Compound, Space group, Functional, Result
La₄PTe₃, R-3m, r2SCAN+rVV10, nearest-neighbour bond length d(La–P) 3.00 Å; nearest-neighbour bond length d(La–Te) 3.19 Å
Fe3Pd5, P4/mmm, r2SCAN, nearest-neighbour bond length d(Fe–Pd) 2.64 Å